First-principles data

Crystal	Space group	System	Theory	Remark	Result
α-quartz silicon(IV) oxide	#154	F(O)–Zr(Si) pair, charge +1, atom: O with 1 Si at 1.62 Å and 1 Zr at 1.90 Å, 1.9 Å from the defect	HSE06 ΔSCF on r2SCAN geometries	such values missed their lab check	ΔE_B(O 1s) relative to the perfect crystal -0.10 eV
InGaZnO4 in the amorphous phase	-	O atom (neighbours Ga at 1.95 Å (which has 5 O), Zn at 2.06 Å (4 O), In at 2.12 Å (5 O), In at 2.29 Å (5 O); 1.58 Å from the defect) at an O vacancy (charge +2; the missing O was bonded to 1 In, 1 Ga and 2 Zn; nearest metals Ga at 2.0 Å, Zn at 2.1 Å, Zn at 2.2 Å, In at 2.4 Å and Ga at 3.5 Å)	LAK ΔSCF on r2SCAN geometries	not checked against measurements; a learned potential made the glass; without the cell's charged background, about 0.2 eV higher per unit of positive charge	O 1s XPS binding energy shift vs. the mean over O atoms in the defect-free film 0.57 eV
bare, unpassivated (-111) surface of the monoclinic polymorph of HfO2	-	O atom (in CHO2; bonded to C, and to Hf of the surface; one of 2 alike) of reacted HCOOH (split into CHO2 (on Hf) and H (on O)), coverage 0.76 per nm²	HSE06 ΔSCF on r2SCAN+rVV10 geometries	not checked against measurements; other products may be lower	O 1s XPS chemical shift referenced to the O atom bonded to C in the free HCOOH molecule -1.18 eV
model structure 2 for the SiO2-on-Si(001) system	-	O atom (bonded to 2 Si at 1.62 Å with an angle of 171°; 2.2 Å from the defect's centre; 2.0 Å into the amorphous SiO2 from the interface) at an O vacancy (charge 0; 1.4 Å into the amorphous SiO2 from the interface) in a stack	HSE06 ΔSCF	atoms' shifts narrowly missed their lab check; one small model of the interface	O 1s BE shift (reference: mean peak position inside the amorphous SiO2, defect absent) -0.42 eV
uncovered (111) face of rhodium	-	O atom (bonded to C, and to Rh of the surface) of intact adsorbed acetic acid, coverage 1.01 per nm²	r2SCAN ΔSCF on r2SCAN+rVV10 geometries	not checked against measurements	O 1s binding energy plus the adsorbate-free surface's work function minus the 1s binding energy of O bonded to C in gaseous AcOH -0.87 eV; initial-state contribution to the oxygen 1s chemical shift from oxygen bonded to carbon in AcOH vapour, corrected by adding the adsorbate-free substrate's work function 2.20 eV; final-state component ΔE_final of the O 1s shift from O bonded to C in AcOH gas, after addition of the work function of the surface without adsorbate -3.07 eV
amorphous phase of In-Ga-Zn-O with 3:1:2 cation stoichiometry	-	O atom (neighbours Zn at 2.00 Å (which has 4 O), Zn at 2.00 Å (4 O), Ga at 2.09 Å (5 O), In at 2.16 Å (6 O)), defect-free, quenched sample 1	r2SCAN ΔSCF	not checked against measurements; a learned potential made the glass	O 1s XPS binding energy shift vs. the mean over O atoms in the defect-free film -0.15 eV
Ga-Zn-O in the amorphous phase (Ga:Zn at. ratio 1:1)	-	O atom (neighbours Ga at 1.90 Å (which has 4 O), Zn at 1.97 Å (3 O), Zn at 2.05 Å (4 O), Zn at 2.13 Å (4 O); 3.48 Å from the defect) at interstitial H (charge -1; as H on metal; nearest metals Zn at 1.7 Å, Zn at 1.9 Å, Zn at 2.3 Å, Zn at 2.8 Å and Zn at 3.0 Å)	LAK ΔSCF on r2SCAN geometries	not checked against measurements; a learned potential made the glass; usually not the lowest form at this charge; includes a lasting rearrangement of the glass; without the cell's charged background, about 0.2 eV higher per unit of positive charge	O 1s XPS binding energy shift vs. the mean over O atoms in the defect-free film 0.25 eV
amorphous In-Ga-Zn oxide (In:Ga:Zn = 1:1:4)	-	O atom (neighbours Zn at 1.89 Å (which has 4 O), Zn at 1.92 Å (4 O), Zn at 1.94 Å (4 O); 2.44 Å from the defect) at interstitial H (charge -1; as H on metal; nearest metals Zn at 1.7 Å, Zn at 1.8 Å, Zn at 2.4 Å, Zn at 2.6 Å and Zn at 2.6 Å)	r2SCAN ΔSCF	not checked against measurements; a learned potential made the glass; usually not the lowest form at this charge; without the cell's charged background, about 0.2 eV higher per unit of positive charge	O 1s XPS binding energy shift vs. the mean over O atoms in the defect-free film -0.71 eV
amorphous ZrO2/amorphous Al2O3 heterostructure	-	O atom (bonded to 4 Zr at 2.18 to 2.44 Å; 2.1 Å into the amorphous ZrO2 from the interface) in a stack	HSE06 ΔSCF	atoms' shifts narrowly missed their lab check; one small model of the interface	O 1s chemical shift from the average binding energy in the bulk-like region of the amorphous ZrO2 0.12 eV
rutile tin(IV) oxide	-	Sb(Sn)–Va(O) pair, charge +1, atom: O with 2 Sn at 2.04 to 2.07 Å and 1 Sb at 2.13 Å, 2.1 Å from the defect	HSE06 ΔSCF on r2SCAN geometries	such values missed their lab check	ΔE_B(O 1s) relative to the perfect crystal 0.16 eV
alpha-aluminum(III) oxide	-	Cl(O)–Cl(O) pair, charge 0, atom: O with 3 Al at 1.78 to 1.91 Å, 2.2 Å from the defect	r2SCAN ΔSCF	such values missed their lab check	ΔE_B(O 1s) relative to the perfect crystal -0.93 eV; initial-state term of ΔE_B(O 1s) (defective minus perfect crystal) -0.88 eV; screening contribution to the O 1s binding-energy shift with respect to the pristine crystal -0.05 eV
uncovered (0001) face of ruthenium	-	O atom (in C5H7CuO2; bonded to C, and to Ru of the surface) of the adsorbed product of the step Cu(acac)2 → Cu(acac)* + acac*, coverage 0.99 per nm²	PBEsol ΔSCF on r2SCAN+rVV10 geometries	not checked against measurements; the product may have lower forms	ΔBE(O 1s) vs. O bonded to 2 H in gas-phase H2O, after adding the work function Φ of the adsorbate-free surface -3.85 eV
amorphous phase of In-Ga-Zn-O with 5:1:3 cation stoichiometry	-	O atom (of a hydroxyl; neighbours In at 2.14 Å (which has 5 O), In at 2.20 Å (6 O), In at 2.60 Å (5 O); H at 1.000 Å; 1.0 Å from the defect) at an O vacancy holding two H (charge +2; as one H on metal and a hydroxyl; the missing O was bonded to 3 In and 1 Zn; nearest metals In at 2.1 Å, In at 2.1 Å, In at 2.6 Å, Zn at 2.7 Å and In at 3.6 Å)	HSE06 ΔSCF on r2SCAN geometries	a learned potential made the glass; includes a lasting rearrangement of the glass; without the cell's charged background, about 0.2 eV higher per unit of positive charge	O 1s XPS binding energy shift vs. the mean over O atoms in the defect-free film 0.98 eV
amorphous phase of In-Ga-Zn-O with 2:2:1 cation stoichiometry	-	O atom (neighbours Ga at 1.81 Å (which has 4 O), Ga at 1.92 Å (5 O), In at 2.18 Å (6 O)), defect-free, quenched sample 1	r2SCAN ΔSCF	not checked against measurements; a learned potential made the glass	O 1s XPS binding energy shift vs. the mean over O atoms in the defect-free film 0.23 eV
In-Zn-O in the amorphous phase (In:Zn at. ratio 1:5)	-	O atom (of those within 4 Å) whose 1s level changes most at an O vacancy holding one H (charge +1)	HSE06 ΔSCF on r2SCAN geometries	not checked against measurements; a learned potential made the glass; without the cell's charged background, about 0.2 eV higher per unit of positive charge; some sites include a lasting rearrangement of the glass	O 1s BE shift vs. the defect-free film's O mean (average of 6 sites) 0.00 eV; O 1s chemical shift with respect to the average O 1s binding energy in the defect-free film, lowest of 6 sites -0.88 eV; E_b(O 1s, highest of 6 sites) − E_b(O 1s, defect-free film mean) 0.68 eV
diamond (carbon)	-	Ge(C)–O(C) pair, charge -2, atom: O with 1 C at 1.26 Å and 1 Ge at 1.70 Å, part of the defect	HSE06 ΔSCF on r2SCAN geometries	such values missed their lab check	ΔE_B(O 1s) relative to O_i (q = 0) -4.21 eV
In2O3 in the amorphous phase	-	O atom (of a hydroxyl; neighbours In at 2.20 Å (which has 5 O), In at 2.24 Å (6 O), In at 2.35 Å (6 O); H at 0.990 Å; 0.99 Å from the defect) at interstitial H (charge -1; as a hydroxyl; nearest metals In at 2.6 Å, In at 2.7 Å, In at 2.8 Å, In at 2.9 Å and In at 3.0 Å)	r2SCAN ΔSCF	a learned potential made the glass; metals trap two of the electrons, and in HSE06 such forms are almost never as stable as charge +1; includes a lasting rearrangement of the glass; without the cell's charged background, about 0.2 eV higher per unit of positive charge	O 1s XPS binding energy shift vs. the mean over O atoms in the defect-free film 1.46 eV
amorphous phase of In-Ga-Zn-O with 5:1:6 cation stoichiometry	-	O atom (of a hydroxyl; neighbours Zn at 1.99 Å (which has 4 O), Zn at 2.08 Å (4 O), In at 2.35 Å (6 O); H at 0.971 Å; 0.97 Å from the defect) at interstitial H (charge -1; as a hydroxyl; nearest metals Zn at 2.4 Å, Zn at 2.5 Å, In at 2.7 Å, Zn at 2.9 Å and Zn at 3.3 Å)	LAK ΔSCF on r2SCAN geometries	a learned potential made the glass; it may ionize in a larger cell; metals trap two of the electrons, and in HSE06 such forms are almost never as stable as charge +1; without the cell's charged background, about 0.2 eV higher per unit of positive charge	O 1s XPS binding energy shift vs. the mean over O atoms in the defect-free film 2.54 eV
uncovered (111) face of copper	-	O atom (bonded to H and C, and to Cu of the surface) of intact adsorbed EtOH, coverage 1.14 per nm²	RPBE ΔSCF on r2SCAN+rVV10 geometries	not checked against measurements	core-level O 1s binding-energy shift (relative to O bonded to H and C in gaseous EtOH, after adding the adsorbate-free surface's work function) -1.06 eV
amorphous In-Ga oxide (In:Ga = 2:1)	-	O atom (of a hydroxyl; neighbours Ga at 1.94 Å (which has 5 O), In at 2.33 Å (6 O), In at 2.62 Å (4 O); H at 1.012 Å; 1.01 Å from the defect) at interstitial H (charge -1; as a hydroxyl; nearest metals Ga at 2.4 Å, In at 2.5 Å, Ga at 2.6 Å, In at 2.6 Å and In at 2.7 Å)	LAK ΔSCF on r2SCAN geometries	a learned potential made the glass; metals trap two of the electrons, and in HSE06 such forms are almost never as stable as charge +1; without the cell's charged background, about 0.2 eV higher per unit of positive charge	O 1s XPS binding energy shift vs. the mean over O atoms in the defect-free film 0.56 eV
amorphous HfO2/amorphous Al2O3 heterostructure	-	O atom (bonded to 3 Hf at 1.97 to 2.17 Å; 2.1 Å from the defect's centre; 2.2 Å into the amorphous HfO2 from the interface) at an O vacancy (charge 0; 4.1 Å into the amorphous HfO2 from the interface) in a stack	r2SCAN ΔSCF on HSE06 geometries	atoms' shifts narrowly missed their lab check; one small model of the interface	ΔBE (O 1s, same atom, with defect minus without) 0.12 eV
o-HfO2(100)/a-SiO2 heterostructure	-	O atom (bonded to 1 Si at 1.61 Å and 1 Hf at 2.14 Å with an angle of 125°; 0.7 Å into the amorphous SiO2 from the interface) in a stack	r2SCAN ΔSCF on HSE06 geometries	atoms' shifts narrowly missed their lab check; one small model of the interface; includes this model's interface dipole	O 1s binding energy minus its mean value inside the orthorhombic HfO2 -0.30 eV
amorphous phase of In-Ga-Zn-O with 4:2:3 cation stoichiometry	-	O atom (neighbours Ga at 1.84 Å (which has 3 O), Zn at 1.90 Å (4 O), In at 2.08 Å (5 O); 2.02 Å from the defect) at an O vacancy holding one H (charge +1; as H on metal; the missing O was bonded to 2 In and 2 Ga; nearest metals Ga at 1.8 Å, Ga at 2.1 Å, In at 2.5 Å, In at 2.5 Å and Zn at 3.2 Å)	LAK ΔSCF on r2SCAN geometries	not checked against measurements; a learned potential made the glass; without the cell's charged background, about 0.2 eV higher per unit of positive charge	O 1s XPS binding energy shift vs. the mean over O atoms in the defect-free film 0.34 eV
HfO2 on Si(001)	-	O atom (bonded to 4 Hf at 2.07 to 2.42 Å; 4.0 Å from the defect's centre; 2.9 Å into the amorphous HfO2 from the interface) at a Si dangling bond (backed by three Si) with Sb in place of the Si (charge 0; 0.3 Å into the Si from the interface) in a stack	HSE06 ΔSCF	atoms' shifts narrowly missed their lab check; one small model of the interface	O 1s BE shift (reference: mean peak position inside the amorphous HfO2, defect absent) -0.08 eV